When a neutral C vacancy in Na2CO3 (space group P-1) (36-atom cell) is calculated with DFT-PBE, the average outward breathing displacement of the defect's nearest neighbours is -0.338 angstrom and the largest displacement of a host atom is 0.899 angstrom.
When a neutral missing Ge atom (V(Ge)) in a sheet of GeH (calculated in a cell of 36 atoms) is calculated with DFT-PBEsol, the VBM depth below vacuum is 4.9 eV.